Calculated properties

Task: estimate the r2SCAN ΔSCF on r2SCAN+rVV10 geometries result for a Cl atom (bonded to Al of the surface) of reacted BCl3 (split into BCl2 (on O) and Cl (on Al)) on Al2O3 (amorphous, 7.2 surface F per nm²) (0.90 nm⁻² coverage) (remark: not checked against measurements; one small patch, and a learned potential made the glass; the surface is metastable, as it has a lower form; other products may be lower).
Answer: Cl 2p3/2 core-level shift (CLS) from the line of Cl bound to B in gas-phase BCl3 -1.50 eV, initial-state contribution to the chlorine 2p3/2 chemical shift from chlorine bonded to boron in BCl3 vapour -0.62 eV and final-state effect on the Cl 2p3/2 core-electron binding energy shift from Cl bonded to B in gaseous BCl3 -0.88 eV

Q: What does transition-state theory on HSE06-D3(BJ)//r2SCAN+rVV10 with a CCSD(T) cluster correction give for the reaction SiHCl* → Si* + HCl(g) (elimination from an adsorbed fragment; the group's Cl leaves with one of its own H atoms) bridging neighbouring atoms of two dimers in one row (Ge and Ge) on otherwise H-covered Si(001)-2×1, with its top layer of Ge (2.36 nm² cell) (remark: not checked against measurements)?
A: The log10 of the rate constant in s⁻¹ at 400 °C is -6.9, the log10 of the rate constant in s⁻¹ at 600 °C is -2.1, the log10 of the rate constant in s⁻¹ at 800 °C is 0.9 and the log10 of the rate constant in s⁻¹ at 1000 °C is 3.0.

Q: What does optB88-vdW//rev-vdW-DF2 give for the NO/NiSi(010) adlayer (Ni/Si-terminated substrate, axes b < a < c) (surface cell area 1.16 nm²) (remark: not checked against measurements; the surface itself rearranges; at best metastable in rev-vdW-DF2; a forced packing, past saturation)?
A: The mean adsorption energy per adsorbate at 14.7 per nm² (negative values mean binding) is -1.35 eV.

Task: estimate the PBEsol result for randomly placed Si atoms on W sites in WC (P-6m2) (2.9 per 100 lattice sites, or 6% of the W sites).
Answer: typical spacing from one silicon atom to the closest other silicon atom 5.26 Å, typical separation of Si from its nearest W neighbour 2.76 Å, typical separation of Si from its nearest C neighbour 2.13 Å, typical spacing from one tungsten atom to the closest other tungsten atom 2.82 Å, typical separation of W from its nearest C neighbour 2.17 Å and typical spacing from one carbon atom to the closest other carbon atom 2.80 Å

Q: What does PBEsol give for hcp Ru (10-19)[1-210] symmetric tilt grain boundary (remark: not checked against measurements; the cut leaves faces that lie above the crystal's plain ones)?
A: The ideal work of separation is 5.09 J m-2.

Q: What does r2SCAN+rVV10 give for H2 adsorbed on a full inhibitor layer of HCOOH (bound by HCOOH + OH* → CHO2* + H2O; 4.1 per nm²) on a-SiO2 slab with 4.1 surface OH per nm² (1.45 nm² supercell) (remark: one patch of a glass that a learned potential made; the slab has a lower form)?
A: The dipole moment change per cell upon adsorption (positive end outward = positive) is -0.06 e Å, the adsorption-energy ZPE correction is 0.05 eV and the entropy change upon adsorption within the harmonic approximation, T = 250 °C, p = 1 bar is -71 J/(mol K).

Q: What does optB88-vdW//rev-vdW-DF2 give for a SiH adsorbate layer on Si-terminated IrSi(011), indexed with b < a < c (surface cell area 1.57 nm²) (remark: not checked against measurements; at best metastable in rev-vdW-DF2; lies above a mixture of thinner and denser layers in rev-vdW-DF2)?
A: The mean formation energy per adsorbate at 11.4 per nm², against SiH4(g) and H2(g) is -0.42 eV.

Q: What does r²SCAN give for Zn on Al's site in Al3Sc (Pm-3m) (rich limits set by the pure elements or spontaneous vacancies, ignoring other compounds) (remark: not checked against measurements)?
A: The Zn impurity formation energy in the Al-rich limit, referenced to bulk Zn is 0.04 eV and the Zn impurity formation energy in the Sc-rich limit, referenced to bulk Zn is -0.62 eV.

Q: What does LAK on r2SCAN geometries give for an O atom (bonded to 1 Ga and 2 Zn; 2.67 Å from the defect) at interstitial H (charge -1; as a hydroxyl; nearest metals Zn at 2.4 Å, Zn at 2.5 Å, Zn at 2.6 Å, Ga at 2.6 Å and Zn at 3.0 Å) in a-InGaZnO (In:Ga:Zn = 1:3:6) (remark: such values missed their lab check; a learned potential made the glass; metals trap two of the electrons, and in HSE06 such forms are almost never as stable as charge +1; includes a lasting rearrangement of the glass)?
A: The oxygen-17 quadrupolar coupling C_Q is -3.90 MHz.

Task: estimate the r²SCAN result for the (H_{i}–N_{i}) defect complex in hexagonal GaN (charge 0, C1 symmetry, local vibrational mode: the 3rd highest of 8, a bend or wag of H across its bond to N).
Answer: isotopic shift in harmonic frequency on replacing ¹⁴N with ¹⁵N at a site 1.02 Å from the defect's H -1.6 cm^-1

Q: What does transition-state theory on optB88-vdW//r2SCAN+rVV10 give for the reaction Mo(PhEt)2 → Mo(PhEt)* + PhEt* (Mo(PhEt)2 = bis(ethylbenzene)molybdenum) at a full inhibitor layer of 3-hexyne (bound by hexyne → C6H9* + ½ H2; 3.3 per nm²) on bare Mo(110) (1.54 nm² cell, gas at 10 Pa) (remark: not checked against measurements; a structure isn't fully relaxed; a surface atom is drawn up, over an unknown barrier; from a constrained structure, not a true saddle; its electronic state is in doubt; the final products' energy is unknown; the inhibitors move aside, over an unknown barrier; with estimated vibrations)?
A: The log10 of net reaction events per site per second at 150 °C, disregarding competing reactions is -92.9, the log10 of net reaction events per site per second at 250 °C, disregarding competing reactions is -75.4 and the log10 of net reaction events per site per second at 350 °C, disregarding competing reactions is -63.4.

Q: What does r2SCAN+rVV10 give for C2H2 adsorbed on hydroxylated anatase TiO2(001), with 4.7 terminal OH per nm² (coverage 0.78 per nm², intact) (remark: the real surface's reconstruction is left out)?
A: The shortest adsorbate-surface C(ads)···H(surf) contact (non-bonded) is 2.20 Å, the largest change in carbon-hydrogen bond length on adsorption is 0.007 Å and the largest Δr(C–C) upon adsorption is 0.003 Å.

Task: estimate the ωB97X-D3(BJ) result for the gas-phase ligand exchange NbF5 + SiCl4 → NbClF4 + SiCl3F.
Answer: length of the first reactant's niobium–fluorine bond undergoing reaction 1.87 Å, first-reactant Mayer bond order for the Nb–F bond that undergoes reaction 0.93, Hirshfeld partial charge on the Nb atom of the first reactant 1.16 e, length of the reacting Si–Cl bond in the second reactant 2.02 Å, Mayer bond order of the reacting Si-Cl bond in the second reactant 1.25 and Hirshfeld partial charge on the Si atom of the second reactant 0.34 e

Task: estimate the r2SCAN on r2SCAN+rVV10 geometries result for La in place of Hf at the 180° domain wall on (010) in polar orthorhombic (Pca21) HfO2 (with the tetragonal pattern reversed and the polar layers in register, which is locally Pbca, charge -1, defect at (0, 0, 0) of the non-polar parent's cell, one defect per 53 Å² of wall) (remark: not checked against measurements; uncorrected for its images' field, which can attract the wall).
Answer: trapping energy of the defect at the domain wall, positive if attractive 0.082 eV and magnitude of ΔE between the domains on either side of the wall 0.001 eV

Q: What does r²SCAN give for an In atom (bonded to 6 O; 3.95 Å from the defect) at an O vacancy holding one H (charge -1; as H on metal; the missing O was bonded to 2 In and 1 Ga; nearest metals Ga at 1.5 Å, In at 1.7 Å, In at 2.3 Å, Ga at 3.8 Å and In at 3.9 Å) in amorphous In-Ga-Zn oxide (In:Ga:Zn = 2:1:1) (remark: not checked against measurements; a learned potential made the glass; metals trap two of the electrons, and in HSE06 such forms are almost never as stable as charge +1; without the cell's charged background, about 0.2 eV higher per unit of positive charge; with the core hole its sign may differ)?
A: The initial-state In 1s core-level shift (CLS) from the mean In binding energy in the defect-free film is -0.04 eV and the In 1s binding energy shift without final-state effects, relative to the same atom in the absence of the defect is -0.04 eV.

Q: What does PBEsol give for an oxygen adatom on silver (111) (remark: not checked against measurements)?
A: The adatom adsorption energy E_ads (gas-phase atom as zero, negative if bound) is -3.822 eV.

Q: What does ωB97X-D3(BJ) give for the gas-phase transition state leading from PtCl2(CO) and H2O to the oxidative-addition product PtH(OH)Cl2(CO) (singlet pathway)?
A: The abs(ν_imag) is 946 cm^-1, the carbon–oxygen interatomic distance for the additional bond joining the reactants is 3.87 Å, the bond order (Mayer) of the additional C···O bonding interaction between the reactants is 0.13 and the sum of Hirshfeld atomic charges Σq over the fragment from reactant 1 is 0.05 e.

Q: What does r2SCAN with HSE06 band edges give for S_{O} in tetragonal BaO3Ti (No. 99) (substitutional 1b site bonded to 2 Ti, mean bond length at the site 2.05 Å, chemical-potential limit that minimises the formation energy, μ_S − μ_S(elemental) = -0.42 eV, μ_O − μ_O(elemental) = -2.46 eV) (remark: the perfect host is probably unstable at 0 K; not checked against measurements)?
A: The E_f(q = +3, EF = E_VBM) is -0.95 eV, the E_f(q = +2, EF = E_VBM) is -0.26 eV, the E_f(q = +1, EF = E_VBM) is 1.32 eV, the E_f(q = 0, EF = E_VBM) is 2.26 eV and the defect formation energy with EF halfway between the VBM and CBM is 2.26 eV.

Q: What does rev-vdW-DF2 give for CH3CCH2 adsorbed on N/Ti-terminated TiN(100) (remark: this method missed its lab check)?
A: The formation energy referenced to gas-phase CH4 and H2 is 3.12 eV.

Task: estimate the DD-PBE0 on HSE06 geometries result for H_{i} in hafnium zirconium oxide HfZrO4 (No. 7) (polar orthorhombic phase, Hf and Zr in alternate (001) planes, charge 0, spin 1/2, about C1 symmetry, nucleus: Zr with 7 O at 2.05 to 2.25 Å, 3.53 Å from the atom with the most spin) (remark: hardly checked against measurements for such a metal; this charge is never the stable one; much of the isotropic part may be the PAW potential's error; the isotropic part is numerically unsure by about 3 MHz; the orbital term is left out, and may be large; the isotropic part lacks core polarization).
Answer: ⁹¹Zr isotropic hyperfine coupling constant -13.2 MHz

Task: estimate the ωB97M-V//ωB97X-D3(BJ) result for the gas-phase dissociation Zr(OiPr)3⁻ → Zr(OiPr)2 + OiPr⁻ (remark: not checked against measurements; a ground state's spin is unsure; spin-contaminated).
Answer: ΔE of dissociation at 0 K 3.74 eV

Task: estimate the r²SCAN result for v_{Al} in w-AlN (spin magnetic moments of 3 and 2 μB in charge states 0 and -1, respectively) (remark: such values missed their lab check).
Answer: full width at half maximum of the emission band at 0 K for electron capture at charge 0 0.41 eV and photoluminescence linewidth at 0 K for recombination of a valence-band hole with the defect in charge state -1 0.48 eV

Q: What does r2SCAN+rVV10 give for wurtzite AlN with Gd on 8.33% of the cation sites ((0001) film at -1% biaxial strain, one quasi-random Al44Gd4N48 cell) (remark: this method missed its lab check)?
A: The square of the thickness-mode electromechanical coupling factor kt is 5.9 %.

Task: estimate the r2SCAN ΔSCF result for a Ga atom (with a share of the trapped electrons; neighbours O at 1.87, 1.89 and 1.94 Å; nearest metal Ga at 2.48 Å; 1.52 Å from the defect) at an O vacancy holding one H (charge -1; as H on metal; the missing O was bonded to 1 In and 2 Ga; nearest metals Ga at 1.5 Å, Ga at 1.7 Å, In at 2.7 Å, Zn at 3.1 Å and In at 3.5 Å) in amorphous In-Ga-Zn oxide (In:Ga:Zn = 1:3:2) (remark: not checked against measurements; a learned potential made the glass; metals trap two of the electrons, and in HSE06 such forms are almost never as stable as charge +1; without the cell's charged background, about 0.2 eV higher per unit of positive charge).
Answer: EB(Ga 2p) − ⟨EB(Ga 2p, defect-free film)⟩ -0.41 eV

Task: estimate the PBE0-D3(BJ)//ωB97X-D3(BJ) result for gaseous Ru(C4H6) (name: (butadiene)ruthenium).
Answer: E(triplet) − E(singlet) 0.38 eV

Q: What does r²SCAN give for Ar_{i} in indium aluminum nitride InAl7N8 (No. 8) (ordered alloy)?
A: The minimum Ar–N interatomic distance in charge state +2 is 1.93 Å, the minimum Ar–N interatomic distance in charge state +1 is 2.10 Å and the minimum Ar–Al interatomic distance in charge state 0 is 2.10 Å.

Q: What does transition-state theory on rev-vdW-DF2//r2SCAN+rVV10 give for the reaction MoCl5 → MoCl4* + Cl* at a full inhibitor layer of (dimethylamino)trimethylsilane (bound by SiMe3(NMe2) + H* → SiC3H9* + C2H7N; 3.0 per nm²) on hydroxylated m-ZrO2(-111) surface (4.5 bridging OH/nm²) (lateral cell area 1.33 nm², under 10 Pa of gas) (remark: not checked against measurements; from a constrained structure, not a true saddle; in the adsorbed product the ligand only bridges to the surface; the product can fall back, so it assumes a further step that takes 1 s; the top may be a constrained point on the way into the layer; with estimated vibrations)?
A: The log10 of net reaction events per site per second at 250 °C, disregarding competing reactions is -16.7, the log10 of net reaction events per site per second at 400 °C, disregarding competing reactions is -16.1 and the log10 of net reaction events per site per second at 550 °C, disregarding competing reactions is -15.7.

Task: estimate the r2SCAN+rVV10 result for ZrCl4 on the (100)-(2×1) face of diamond with one H per dimer atom (molecular adsorption, coverage 0.99 nm⁻²).
Answer: Bader charge on the adsorbate (net, positive for electron loss) -0.01 e and vacuum level shift ΔE_vac due to adsorption 0.05 eV

Task: estimate the ωB97X-D3(BJ) result for the gas-phase reaction Si(CH3)2(N(CH3)2)2 + Si(O)(OSiH3)2 → Si(CH3)2(N(CH3)2)(OSi(OSiH3)2(N(CH3)2)) (second reactant: a molecular model of a silanone, which is an Si=O; surface modeled: silica).
Answer: length of the first reactant's silicon–nitrogen bond undergoing reaction 1.73 Å, first-reactant Mayer bond order for the Si–N bond that undergoes reaction 1.09 and Hirshfeld partial charge on the Si atom of the first reactant 0.43 e

Task: estimate the DD-RSH-CAM result for Sr_{Si} in diamond cubic Si (No. 227).
Answer: minimum Sr–Si interatomic distance in charge state -2 2.97 Å and strontium displacement from the lattice site in the -2 charge state 1.20 Å

Q: What does transition-state theory on optB88-vdW//r2SCAN+rVV10 (no better than guessing on published processes) give for the initial uptake of bis(cyclopentadienyl)cobalt with no inhibitor on pristine Cu(111) compared to a-SiO2 with a surface OH density of 4.1 per nm² (p_precursor = 10 Pa) (remark: r2SCAN+rVV10 missed its lab check on sticking probabilities; first steps on ideal surfaces, not a film's selectivity; one patch of a glass that a learned potential made; the slab has a lower form; this approach missed its lab check on selectivity; uptake on Cu(111) may be too high)?
A: The log10 of the uptake rate ratio of Cu(111) to SiO2 at 150 °C is 2.2, the log10 of the uptake rate ratio of Cu(111) to SiO2 at 250 °C is 0.6 and the log10 of the uptake rate ratio of Cu(111) to SiO2 at 350 °C is -0.5.

Task: estimate the TASK result for an O vacancy near the interface of amorphous Al2O3 on amorphous InGaZnO4 (2.5 Å into the amorphous InGaZnO4 from interface 2, at a site bonded to 1 Ga + 2 In + 1 Zn) (remark: one site in one model; a nearby site is lower; a lower state of another sort isn't counted; not converged with the cell's size; a lower structure may be missing; the same calculation in HSE06 missed its lab check).
Answer: effective correlation energy U (negative for negative-U behavior), charge state +1 -1.58 eV